Computed values

monoclinic V2Nb2C3 (C2/m) | r2SCAN meta-GGA | min. internuclear distance: 2.016 Å
Fe2Co3Ni2 (C2/m) | r2SCAN meta-GGA | min. internuclear distance: 2.387 Å
monoclinic Sn5MgTe6 (C2/m) | r2SCAN meta-GGA | min. internuclear distance: 3.040 Å
monoclinic Nb2TaV2C5 (C2/m) | r2SCAN meta-GGA | min. internuclear distance: 2.075 Å
monoclinic HgTi2Br4 (C2/m) | DFT (PBEsol) | min. internuclear distance: 2.544 Å
monoclinic AlGaIrCa (C2/m) | r2SCAN meta-GGA | min. internuclear distance: 2.505 Å
monoclinic Bi2In3Ba (C2/m) | r2SCAN meta-GGA | min. internuclear distance: 2.911 Å
monoclinic In2Ag3Au4 (C2/m) | r2SCAN meta-GGA | min. internuclear distance: 2.912 Å
monoclinic BiMgS2Br (C2/m) | HSE06 hybrid DFT | min. internuclear distance: 2.547 Å
La2PtGa (P21/m) | r2SCAN meta-GGA | min. internuclear distance: 2.846 Å
monoclinic IrSrO4 (C2/c) | r2SCAN meta-GGA | min. internuclear distance: 1.870 Å
monoclinic Bi2Sr2O2S3 (C2/m) | HSE06 hybrid DFT | min. internuclear distance: 2.057 Å